Computed values

Compound  Symmetry  Theory  ΔEf [eV/atom]
LaBiSb  Cmce  r2SCAN+rVV10  -0.99